Compound & Case & Functional & Remark & Result \\
\hline
free-standing (101) slab of polar orthorhombic (Pca21) ZrO2 with 8 cation layers & polar axis: c, cell area: 37 Å², adsorbed H2O: 1 per face, H⁺ moved from positive to negative face: 1 & r2SCAN+rVV10 & not checked against measurements; sensitive to the arrangement of H; the k-mesh can miss a band edge & E_vac − E_CBM(bulk) at the positive polar face 1.85 eV; bulk-based EA of the negatively polarized surface 2.28 eV \\
free-standing (100) slab of monoclinic (P21/c) Hf0.5Zr0.5O2 with 6 cation layers & hafnium planes alternating with zirconium planes, each surface having 2 oxygen atom(s) per 27 Å² cell replaced with 2 fluorine atoms apiece & r2SCAN+rVV10 & not checked against measurements; the k-mesh can miss a band edge & electron affinity E_vac − EC (bulk EC, avg. of both faces) 3.37 eV \\
free-standing (001) slab of monoclinic (P21/c) HfO2 with 8 cation layers & uncovered surfaces & one-shot HSE06 on r2SCAN+rVV10 orbitals and geometries & not checked against measurements; the k-mesh can miss a band edge & electron affinity E_vac − EC (bulk EC, avg. of both faces) 2.74 eV \\
self-supporting (001)-cut sheet of tetragonal anatase (I41/amd) TiO2 made up of 6 layers of cations & 2×2 cell, with 1 × (O replaced by 2 F) on each face per 57 Å² cell & one-shot HSE06 on r2SCAN+rVV10 orbitals and geometries & not checked against measurements; one-shot gaps come out too wide in this compound; the k-mesh can miss a band edge & electron affinity E_vac − EC (bulk EC, avg. of both faces) 4.63 eV \\